DFT results

According to r²SCAN, AlGaI6O18 in P3 has an energy of mixing from AlI3O9 and GaI3O9 in the P63 structure of -0.057 meV/atom.